- Al$_{2}$Rh$_{2}$FeMnTi$_{2}$ [#115], neutral aluminum monovacancy (VAl), 32 atoms per supercell: HISS electronic DOS in a window of about ±0.4 eV centered on the Fermi energy 0.178 states/eV per atom, electron spin polarization in an energy window around E$_{F}$ -13.22 %, total magnetic moment per cell 6.919 μB, largest single-site spin moment (m$_{max}$) 4.116 μB